First-principles data

ordered RbCuSe0.5Te0.5 (P-6m2, #187) by DFT-PBEsol → compression modulus 35 GPa
Ta2MoCN2 (Pm, #6) by DFT-PBEsol → electronic DOS in a window of about ±0.2 eV centered on the Fermi energy 0.181 states/eV per atom, GH 172.5 GPa, Young's modulus (Voigt–Reuss–Hill average) 437.9 GPa, direction-averaged ωp 3.243 eV, (ρλ)_avg over directions 26.77 10⁻¹⁶ Ω m², Poisson's ratio (Hill) 0.269
NaKPdC2 (P3m1, #156) by DFT (LDA) → average volume per atom 20.0 Å³/atom
LaRh2SiAs (I4mm, #107) by DFT-r2SCAN → E_f -1.10 eV atom⁻¹
Ti2W (I4/mmm, #139), +3% equibiaxial strain in (001), other strain components zero by HISS → wavenumber of the lowest-lying optical phonon at the Brillouin zone centre (negative if imaginary) 106.3 cm⁻¹
diindium trioxide (Pbcn, #60), biaxially strained by +1.5% in the (001) plane by DFT-r2SCAN → maximum first-shell O–neighbour separation r_max 2.330 Å, ε⊥ (normal to the (001) plane) -1.302 %
Hf2GaN (R3m, #160) by SCAN → E_f -1.24 eV atom⁻¹
LiFeHf2O6 (R3, #146) by DFT-PBEsol → average volume per atom 11.3 Å³/atom
Ga2AlB3N2P4 (Cm, #8) by DFT-PBEsol → average volume per atom 13.1 Å³/atom
NaLi2AuI4 (I-42m, #121) by DFT-r2SCAN → E_f -1.13 eV atom⁻¹
Cd4Zn2Se2Te3S (P1), -1% biaxial strain in the (100) plane by DFT-PBEsol (remark: without LO-TO splitting) → highest phonon wavenumber at q = 0 (without LO–TO splitting) 290 cm⁻¹
Ni2Ag3 (R-3m, #166) by MACE-MPA-0 (machine-learned potential) → E_f 0.25 eV atom⁻¹
TiNiGe (P-62m, #189), lattice parameters set to TiPdGe values by DFT-HSE06 → computed band gap 0.00 eV
BaZnSiGe2 (I4mm, #107) by PET-OMat-S (machine-learned potential) → elastic constant C44 32.11 GPa, Poisson's ratio (Hill) 0.300, longitudinal wave velocity of the polycrystalline aggregate 3.959 km s⁻¹, polycrystalline shear wave velocity 2.115 km s⁻¹, elastic Debye temperature θD 249.5 K
ordered Mg0.5Cd0.5F2 (I4_1md, #109) by DFT-PBEsol → average electronic part of the relative permittivity 2.350, directionally averaged long-wavelength refractive index 1.533, ne − no 0.029
RuPdNi2Si2 (P4mm, #99) by DFT-r2SCAN → e-ph resistivity at 300 K (I ∥ ab) 55.40 μΩ cm, c-axis electron-phonon resistivity at 300 K 33.92 μΩ cm, dimensionless electron–phonon coupling λel-ph 0.178, electron MFP at 300 K 6.661 nm